[GGA-PBE] Ga5P2NAs2 (Pm, monoclinic): heat of formation = -0.2 eV/atom
[r²SCAN] α-Bi2Pd, (1 1 0) slab, 8.2 Å film: E_vac − EF = 4.2 eV
[GGA-PBE] CuAu-ordered InGaSb2 (P-4m2): cell volume per atom = 33 A^3/atom
[DFT-LDA] B20-type MnGe, (0 0 1) slab, 7.1 Å film: total magnetic moment per atom = 1.1 μB/atom
[PBE+D4] CdAs, (010) slab, about 8 Å thick, with P for the outermost As: electron affinity χ = 3.9 eV
[GGA-PBEsol] Ta2VC3 (Immm, orthorhombic), (0 1 0) slab, 8.7 Å film: E_vac − EF = 3.8 eV
[LAK] AgAlO2 (Pna21) (remark: doubtful: it includes the strain energy of another functional's geometry): heat of formation = -2.2 eV/atom
[GGA-PBEsol] HfSnS4 (Pc, monoclinic): heat of formation = -0.9 eV/atom